compound	symmetry	method	volume [Å³ per atom]
Sn₅SbTe₄	R-3m	r2SCAN+rVV10	31
potassium hexaboride	Pm-3m	r²SCAN	11